With r2SCAN+rVV10, we obtain for Rb2SeBr6 (Fm-3m) a calculated band gap of 1.83 eV.